First-principles data

Task: estimate the ωB97X-D3(BJ) result for the bimolecular gas-phase exchange Rh(CH<sub>2</sub>CHCH<sub>2</sub>)<sub>3</sub> + BH<sub>3</sub> → RhH(CH<sub>2</sub>CHCH<sub>2</sub>)<sub>2</sub> + BH<sub>2</sub>CH<sub>2</sub>CHCH<sub>2</sub>.
Answer: entropy of the singlet transition state for step 2 of 2 relative to the separated reactants at 298 K and 1 bar -149.2 J/(mol K) and ΔZPE‡ relative to separated reactants (singlet path, step 2 of 2) 7.8 kJ mol⁻¹

Q: What does ωB97X-D3(BJ) give for the bimolecular gas-phase exchange BCl<sub>3</sub> + AlI<sub>3</sub> → BCl<sub>2</sub>I + AlClI<sub>2</sub>?
A: The entropy of the singlet transition state for step 2 of 2 relative to the separated reactants at 298 K and 1 bar is -162.6 J/(mol K) and the ΔZPE‡ relative to separated reactants (singlet path, step 2 of 2) is -0.1 kJ mol⁻¹.

Task: estimate the ωB97X-D3(BJ) result for the vapor-phase conversion of Rh(CH2CHCH2)(CO)2 and AlCl3 into RhCl(CO)2 and Al(CH2CHCH2)Cl2 by exchange of ligands.
Answer: entropy of the singlet transition state for step 1 of 2 relative to the separated reactants at 298 K and 1 bar -188.1 J/(mol K) and ΔZPE‡ relative to separated reactants (singlet path, step 1 of 2) 3.6 kJ mol⁻¹

Task: estimate the ωB97X-D3(BJ) result for the gas-phase reaction HN(CH3)2 + Si(OH)3(Si(OH)3) → SiH(OH)3 + Si(OH)3(N(CH3)2) (second reactant: a molecular model of an oxygen vacancy, which is an Si-Si bond; surface modeled: silica).
Answer: entropy of the singlet transition state for step 2 of 2 relative to the separated reactants at 298 K and 1 bar -188.2 J/(mol K) and ΔZPE‡ relative to separated reactants (singlet path, step 2 of 2) -3.1 kJ mol⁻¹

Task: estimate the ωB97X-D3(BJ) result for the gas-phase ligand exchange Ir(acac)(CO)2 + SiCl4 → IrCl(CO)2 + SiCl3OC(CH3)(CHC(CH3)(O)) (acac: acetylacetonate).
Answer: entropy of the singlet transition state for step 2 of 2 relative to the separated reactants at 298 K and 1 bar -194.2 J/(mol K) and ΔZPE‡ relative to separated reactants (singlet path, step 2 of 2) 3.2 kJ mol⁻¹

Task: estimate the ωB97X-D3(BJ) result for the gas-phase ligand exchange Ni(CH2CHCH2)Cp + AlCl3 → Ni(CH2CHCH2)Cl + AlCpCl2.
Answer: entropy of the singlet transition state for step 1 of 2 relative to the separated reactants at 298 K and 1 bar -180.3 J/(mol K) and ΔZPE‡ relative to separated reactants (singlet path, step 1 of 2) 2.0 kJ mol⁻¹

Task: estimate the ωB97X-D3(BJ) result for the gas-phase ligand exchange WOF4 + BH3 → WH(O)F3 + BH2F.
Answer: entropy of the singlet transition state for step 2 of 2 relative to the separated reactants at 298 K and 1 bar -115.0 J/(mol K) and ΔZPE‡ relative to separated reactants (singlet path, step 2 of 2) 8.0 kJ mol⁻¹

Q: What does ωB97X-D3(BJ) (ωB97X-V for some structures) give for the gas-phase oxidative-addition pathway from Ru(C<sub>6</sub>H<sub>6</sub>) + H<sub>2</sub> to RuH<sub>2</sub>(C<sub>6</sub>H<sub>6</sub>)?
A: The transition-state entropy at 298 K and 1 bar (relative to the separated reactants, triplet path, step 2 of 2) is -82.0 J/(mol K) and the zero-point contribution to the transition-state enthalpy (relative to the separated reactants, triplet path, step 2 of 2) is 7.1 kJ/mol.

Task: estimate the ωB97X-D3(BJ) result for the bimolecular gas-phase exchange MoF<sub>6</sub> + TiCl<sub>4</sub> → MoClF<sub>5</sub> + TiCl<sub>3</sub>F.
Answer: entropy of the singlet transition state for step 2 of 2 relative to the separated reactants at 298 K and 1 bar -165.7 J/(mol K) and ΔZPE‡ relative to separated reactants (singlet path, step 2 of 2) 5.3 kJ mol⁻¹

Task: estimate the ωB97X-D3(BJ) result for the vapor-phase conversion of Rh(CH2CHCH2)3 and AlCl3 into Rh(CH2CHCH2)2Cl and Al(CH2CHCH2)Cl2 by exchange of ligands.
Answer: entropy of the singlet transition state for step 1 of 2 relative to the separated reactants at 298 K and 1 bar -189.1 J/(mol K) and ΔZPE‡ relative to separated reactants (singlet path, step 1 of 2) 5.0 kJ mol⁻¹

Q: What does ωB97X-D3(BJ) give for the gas-phase reaction Si(CH3)3(N(CH3)2) + Si(NH2)4 → Si(CH3)3(NH2) + Si(NH2)3(N(CH3)2) (second reactant: a molecular model of an amino group; surface modeled: silicon nitride)?
A: The entropy of the singlet transition state for step 2 of 2 relative to the separated reactants at 298 K and 1 bar is -226.9 J/(mol K) and the ΔZPE‡ relative to separated reactants (singlet path, step 2 of 2) is 16.5 kJ mol⁻¹.

Task: estimate the ωB97X-D3(BJ) result for the gas-phase reaction SiCl(CH3)3 + Si(NH2)(OSiH3)3 → Si(CH3)3(NHSi(OSiH3)3) + HCl (second reactant: a molecular model of an amino group on oxide; surface modeled: silicon oxynitride).
Answer: entropy of the singlet transition state for step 1 of 2 relative to the separated reactants at 298 K and 1 bar -232.2 J/(mol K) and ΔZPE‡ relative to separated reactants (singlet path, step 1 of 2) 13.9 kJ mol⁻¹